Computed values

formula, case, method, remark, vertical (+2 → +1) level relative to the valence band maximum of 4H-SiC [eV], relaxation energy after the vertical transition from charge +2 to +1 [eV], vertical (+1 → +2) level relative to the valence band maximum of 4H-SiC [eV], relaxation energy after the vertical transition from charge +1 to +2 [eV], ΔQ (+2/+1) [amu^½ Å]
a Si vacancy near the interface of SiO2 on the polar faces of 4H-SiC, "6.4 Å into the 4H-SiC from interface 2, the C face, (000-1), of 4H-SiC against SiO2, at a site bonded to 4 C", HSE06, one site in one model; the defect moves or rebonds away from this site; this method missed its lab check, 1.65, 0.36, 0.91, 0.38, 0.7